formula	symmetry	method	result
antiferroelectric orthorhombic sodium niobate	Pbcm	r2SCAN shifted to the HSE06 gap	refractive index at 589 nm (along a) 2.24; refractive index at 589 nm (along b) 2.18; refractive index at 589 nm (along c) 2.25
hexagonal perovskite Ba<sub>3</sub>MgO<sub>9</sub>Sb<sub>2</sub>	-	r2SCAN shifted to the HSE06 gap	refractive index at 589 nm (across c) 1.92; refractive index at 589 nm (along c) 1.93
C<sub>10</sub>H<sub>22</sub>I<sub>2</sub>N<sub>10</sub>NiS<sub>2</sub>	P-1	r2SCAN+rVV10 shifted to the HSE06 gap	refractive index at 589 nm (at 43° from a) 1.73; refractive index at 589 nm (at 38° from c) 1.75; refractive index at 589 nm (at 24° from b) 1.85
BClO<sub>7</sub>Tm<sub>4</sub>	P2<sub>1</sub>/c	r2SCAN shifted to the HSE06 gap	refractive index at 589 nm (at 8° from a) 1.85; refractive index at 589 nm (along b) 1.90; refractive index at 589 nm (nearly perpendicular to the ab plane) 1.90
Ge<sub>2</sub>Se<sub>6</sub>Sn	C2/c	r2SCAN+rVV10 shifted to the HSE06 gap	refractive index at 589 nm (at 4° from c) 3.12; refractive index at 589 nm (along b) 3.22; refractive index at 589 nm (nearly perpendicular to the bc plane) 3.30
C<sub>18</sub>H<sub>18</sub>Bi<sub>2</sub>Br<sub>6</sub>S<sub>4</sub>	P-1	r2SCAN shifted to the HSE06 gap + SOC	refractive index at 589 nm (at 48° from b) 2.17; refractive index at 589 nm (at 38° from c) 2.28; refractive index at 589 nm (at 44° from a) 2.73
AuLiO<sub>6</sub>Sr<sub>3</sub>	R-3c	r2SCAN shifted to the HSE06 gap	refractive index at 589 nm (across c) 2.16; refractive index at 589 nm (along c) 2.20
Mg<sub>2</sub>N<sub>4</sub>ScU	P2/m	r2SCAN shifted to the HSE06 gap	refractive index at 589 nm (nearly perpendicular to the bc plane) 2.45; refractive index at 589 nm (along b) 2.69; refractive index at 589 nm (at 10° from c) 2.77